ordered Cs$_{0.5}$Li$_{0.5}$H (#160)
functional: DFT-HSE06
computed E$_{g}$: 3.3 eV

AgMg$_{2}$GaS$_{4}$ (#121)
functional: DFT-PBEsol
computed E$_{g}$: 2.0 eV